compound	case	method	remark	Zn 1s XPS binding energy shift (initial-state approximation) referenced to the mean of all Zn sites in the defect-free film [eV]	initial-state chemical shift of the Zn 1s XPS binding energy from the same atom's defect-free value [eV]
InGaZnO$_{4}$ (amorphous, low density, 4.75 g/cm³)	Zn atom (bonded to 4 O; 3.49 Å from the defect) at interstitial H (charge +1; as a hydroxyl; nearest metals Ga at 2.5 Å, In at 2.8 Å, In at 2.9 Å, In at 3.0 Å and In at 3.0 Å)	r2SCAN meta-GGA	not checked against measurements; a learned potential made the glass; includes a lasting rearrangement of the glass; without the cell's charged background, about 0.2 eV higher per unit of positive charge; with the core hole its sign may differ	-0.23	0.05